Computed values

| formula | space group | functional | C44 [GPa] | Hill-averaged Poisson ratio | aggregate compressional wave velocity VP [km s⁻¹] | transverse elastic wave velocity in the polycrystal [km s⁻¹] | ΘD (elastic) [K] |
|---|---|---|---|---|---|---|---|
| Mg2MnLa | P4/mmm | MACE-MPA-0 (machine-learned potential) | 41.87 | 0.221 | 3.795 | 2.271 | 261.3 |
| HgZnSTe | R3m | Stillinger-Weber (force field) | 21.65 | 0.336 | 3.813 | 1.894 | 211.9 |